PBEsol + Boltzmann transport with a constant relaxation time run on GaHf2 (I4/mcm, #140), relaxed using the r2SCAN functional (remark: the same calculation in r2SCAN missed its lab check on Hall coefficients for a constant mean free path) finished: ordinary weak-field Hall coefficient at 295 K (negative if electron-like) (field along a) = 1.05 ×10⁻¹⁰ m³/C, ordinary weak-field Hall coefficient at 295 K (negative if electron-like) (field along c) = 5.96 ×10⁻¹⁰ m³/C, ordinary weak-field Hall coefficient at 295 K (negative if electron-like) (averaged over directions) = 2.69 ×10⁻¹⁰ m³/C
HSE06 on r²SCAN geometries run on amorphous mixed oxide of indium, gallium and zinc in the atomic proportions 4:2:3, O atom (bonded to 3 In and 1 Ga; 3.40 Å from the defect) at an O vacancy holding one H (charge -1; as H on metal; the missing O was bonded to 1 In, 1 Ga and 2 Zn; nearest metals In at 1.4 Å, In at 2.1 Å, In at 2.1 Å, Zn at 3.0 Å and Ga at 3.4 Å) (remark: such values missed their lab check; a learned potential made the glass; metals trap two of the electrons, and in HSE06 such forms are almost never as stable as charge +1; the sign means little, as η is near 1) finished: quadrupole coupling C_Q of ¹⁷O = -1.50 MHz
LAK ΔSCF on r²SCAN geometries run on amorphous In-Ga-Zn oxide (In:Ga:Zn = 3:1:2), Ga atom (neighbours O at 1.87, 1.90, 1.93, 1.95 and 2.11 Å; nearest metal Zn at 3.03 Å), defect-free, quenched sample 1 (remark: not checked against measurements; a learned potential made the glass) finished: core-level Ga 2p binding-energy shift (relative to its element's mean in the defect-free film) = -0.21 eV
r²SCAN+rVV10 run on tetragonal (P42/nmc) Hf0.5Zr0.5O2 with La on 6.25% of the cation sites and compensating vacancies on 1.56% of the O sites, clamped to the polar phase's (111) plane at -1% biaxial strain, in its own lowest orientation, one quasi-random Hf15Zr15La2O63 cell (remark: not checked against measurements; the tetragonal cell is distorted, and is tetragonal only on average) finished: mean optical permittivity = 4.86
r²SCAN on HSE06 geometries run on wurtzite GaN, gallium-on-nitrogen antisite defect (Ga_N), charge +1, spin 3/2, about C3v symmetry, nucleus: N with 4 Ga at 1.92 to 1.95 Å, 3.23 Å from the atom with the most spin, mean of 3 alike (remark: in a test radical the isotropic part was over 25% off the all-electron value) finished: isotropic ¹⁴N hyperfine coupling a = 6.31 MHz, axial ¹⁴N hyperfine coupling b (A∥ = a + 2b) = 1.48 MHz
optB88-vdW//rev-vdW-DF2 run on adsorbed PO splitting into O* and P* on Si-terminated MnP-type RhSi(011) (cell axes ordered b < a < c) (remark: the same calculation in rev-vdW-DF2 missed its lab check) finished: activation barrier from the adsorbed reactant = 1.07 eV
r²SCAN+rVV10 run on antipolar orthorhombic (Pbca) Hf0.5Zr0.5O2 doped with 12.5 cat.% Ti, unstressed, disorder represented by a single Hf14Zr14Ti4O64 quasirandom cell (remark: not checked against measurements) finished: energy relative to the polar Pca21 phase = -11.1 meV per formula unit
HSE06-D3(BJ)//r²SCAN+rVV10 run on β-Si3N4(0001) with 6.0 OH/nm² and 6.0 NH/nm², reaction O-H* + HfCpCl3 → O-Hf(C5H5)Cl2* + HCl (HfCpCl3 = trichloro(cyclopentadienyl)hafnium), 1.50 nm² of surface per supercell (remark: r2SCAN+rVV10 missed its lab check on barriers; includes a surface proton's move; the slab has a lower form) finished: activation barrier (from the adsorbed state) = 1.13 eV
PBEsol on rescaled r²SCAN geometries run on Ru (P63/mmc, #194), free-standing wire, 0.49 nm across and running along [0001],, 6 atoms/cell finished: density of states at the Fermi level = 1.01 states/(eV atom)
r²SCAN-D4//ωB97X-D3(BJ) run on gas-phase ion-pair dissociation e⁻ + GeH3(NiPr2) → GeH2(NiPr2)⁺ + H⁻ + e⁻ (remark: not checked against measurements) finished: thermochemical threshold energy at 0 K = 8.74 eV
r²SCAN run on 4H-SiC (P63mc), interstitial Ru, in its lowest form at each charge (remark: not checked against measurements) finished: lowest principal value of the elastic dipole (positive if it expands the crystal) (charge +2, Fermi level at the valence band top) = 6.6 eV, middle principal value of the elastic dipole (positive if it expands the crystal) (charge +2, Fermi level at the valence band top) = 21.9 eV, highest principal value of the elastic dipole (positive if it expands the crystal) (charge +2, Fermi level at the valence band top) = 21.9 eV
r²SCAN on r²SCAN+rVV10 geometries run on clean Ir(111), Sn atom (in C6H18N3Sn; bonded to 3 N, and to Ir of the surface) of reacted Sn(NMe2)4 (split into C6H18N3Sn (on Ir) and C2H6N (on Ir)), areal coverage of 0.98 per square nanometer (remark: other products may be lower) finished: Bader charge of Sn (ground state) = 1.60 e, Bader charge of Sn (with the core hole, counting its charge) = 1.67 e, adsorbate's gain of Bader electrons with the core hole (which overstates the charge transfer) = 0.89
r²SCAN ΔSCF on HSE06 geometries run on a-Al2O3/a-InGaZnO4 stack, added C atom (bonded to 1 H at 1.09 Å and 3 O at 1.39 to 1.42 Å; 0.6 Å into the amorphous InGaZnO4 from the interface) at C on O's site with added H (charge +3; 0.3 Å into the amorphous InGaZnO4 from the interface) in a stack (remark: atoms' shifts narrowly missed their lab check; one small model of the interface; includes a wider rearrangement of the stack; atoms move off their sites; a lower structure may be missing) finished: core-level C 1s binding energy (from the valence band maximum of amorphous InGaZnO4, calibrated to one measured line) = 287.65 eV
r²SCAN+rVV10 run on the 180° domain wall on (11-20) in wurtzite Al0.417In0.583N, the armchair inversion boundary, one random arrangement of 240 sites (remark: not checked against measurements) finished: wall energy = 298 mJ/m², mean barrier for the wall to move one step, held flat = 285 mJ/m²
LAK on r²SCAN geometries run on amorphous mixed oxide of indium, gallium and zinc in the atomic proportions 2:1:2, O atom (bonded to 1 Ga and 3 Zn; 3.31 Å from the defect) at an O vacancy holding one H (charge +1; as H on metal; the missing O was bonded to 2 In and 2 Zn; nearest metals Zn at 1.8 Å, Zn at 1.9 Å, In at 2.2 Å, In at 2.6 Å and Ga at 3.4 Å) (remark: such values missed their lab check; a learned potential made the glass) finished: quadrupole coupling C_Q of ¹⁷O = -1.78 MHz
RPBE//rev-vdW-DF2 run on CuI(ads) on Cu(111) (remark: the same calculation in rev-vdW-DF2 missed its lab check on binding energies) finished: harmonic free energy of adsorption at 10 Pa (200 °C) = -0.53 eV, harmonic free energy of adsorption at 10 Pa (300 °C) = -0.29 eV, harmonic free energy of adsorption at 10 Pa (400 °C) = -0.05 eV
r²SCAN run on amorphous form of InGaZnO4, Ga atom (bonded to 4 O; 3.04 Å from the defect) at interstitial H (charge -1; as a hydroxyl; nearest metals Ga at 2.2 Å, Zn at 2.4 Å, Ga at 2.4 Å, In at 2.9 Å and Ga at 3.0 Å) (remark: such values missed their lab check; a learned potential made the glass; metals trap two of the electrons, and in HSE06 such forms are almost never as stable as charge +1; includes a lasting rearrangement of the glass) finished: quadrupole coupling C_Q of ⁷¹Ga = -11.0 MHz, field-gradient asymmetry η = 0.79
r²SCAN+rVV10//rev-vdW-DF2 run on CHNH2 adsorbed on the Al-terminated Al3Ti(110) surface (remark: the same calculation in rev-vdW-DF2 missed its lab check) finished: formation energy (against CH4(g), NH3(g) and H2(g)) = 1.54 eV
r²SCAN ΔSCF run on amorphous mixed oxide of indium, gallium and zinc in the atomic proportions 1:3:2, Ga atom (neighbours O at 1.81, 1.82 and 1.87 Å; H at 1.65 Å; nearest metal Ga at 2.81 Å; 1.65 Å from the defect) at an O vacancy holding one H (charge +1; as H on metal; the missing O was bonded to 3 Ga; nearest metals Ga at 1.7 Å, Ga at 2.0 Å, Ga at 2.2 Å, Ga at 3.5 Å and Ga at 3.5 Å) (remark: not checked against measurements; a learned potential made the glass; without the cell's charged background, about 0.2 eV higher per unit of positive charge) finished: core-level Ga 2p binding-energy shift (relative to its element's mean in the defect-free film) = 0.23 eV
r²SCAN+rVV10//rev-vdW-DF2 run on Cl transfer from TiCpCl3* to AlI2* giving TiCpCl2* and AlClI2* on Al-terminated γ-TiAl(110) (remark: the same calculation in rev-vdW-DF2 missed its lab check; the energy of spin polarization is rev-vdW-DF2's; the saddle is only one stage's, and another may be higher; DFT didn't follow the whole path; the slab's lower magnetic state isn't used; further bonds break past the saddle) finished: activation barrier from the separately adsorbed reactants = 0.25 eV
transition-state theory on HSE06-D3(BJ)//r²SCAN+rVV10 run on methylated amorphous SiO2 (a model of SiOCH), with 2.8 Si-CH3 and 1.4 OH per nm², reaction RuCpEt(CO)2 → Ru(C5H5)Et(CO)* + CO (RuCpEt(CO)2 = dicarbonyl(cyclopentadienyl)(ethyl)ruthenium), 1.45 nm² cell, gas at 10 Pa (remark: r2SCAN+rVV10 missed its lab check on sticking probabilities; one patch of a glass that a learned potential made; the slab may have a lower form; with estimated vibrations) finished: log10 of the rate constant of the reaction from the adsorbed state in s⁻¹ (250 °C) = -8.1
PBEsol on r²SCAN+rVV10 geometries run on proton bound to O at the 180° domain wall on (11-20) in R3c LiNbO3, for the Y wall, with a charge-+1 defect at (0.625, 0.875, 0.25) in rhombohedral coordinates of the non-polar parent and a wall defect density of 1 per 82 Å² (remark: not checked against measurements) finished: barrier for the same area of wall without the defect = 0.172 eV
rev-vdW-DF2//r²SCAN+rVV10 run on otherwise clean (110)-oriented GaAs surface, reaction PH3(g) + CH3* → PH2* + CH4(g) (exchange with a surface group; the molecule's H atom bonds to the surface group's C atom, and the rest of the molecule stays on the surface) at a surface Ga atom, with an H-terminated As neighbour, 1.35 nm² supercell (remark: not checked against measurements) finished: adsorption energy before reaction (negative if bound) = -0.72 eV, reaction energy (from the separated reactants to the separated products) = -0.71 eV, reaction energy (from the separated reactants to the adsorbed products, before desorption) = -0.88 eV, desorption energy of the gaseous product = 0.17 eV
r²SCAN ΔSCF on HSE06 geometries run on a-HfO2/a-Al2O3 stack, O atom (bonded to 1 Al at 1.77 Å and 2 Hf at 2.03 to 2.17 Å; 0.2 Å into the amorphous Al2O3 from the interface) in a stack (remark: atoms' shifts narrowly missed their lab check; one small model of the interface; the band offset between the layers probably has the wrong sign) finished: core-level O 1s binding-energy shift (relative to the mean line inside the amorphous HfO2) = 0.13 eV